Calculated properties

Crystal  System  Method  Remark  Principal ²⁹Si hyperfine value (smallest in size) [MHz]  Principal ²⁹Si hyperfine value (middle in size) [MHz]  Principal ²⁹Si hyperfine value (largest in size) [MHz]
Si  vacancy paired with substitutional Ge, charge +1, spin 1/2, about Cs symmetry, nucleus: Si with 4 Si at 2.35 to 2.36 Å, 3.84 Å from the atom with the most spin, mean of 2 alike  HSE06  sensitive to the k-mesh; the isotropic part lacks core polarization  -21.9  -22.8  -36.4